First-principles data

Zr2TiW3 in Cmcm by PBE → bulk modulus 180 GPa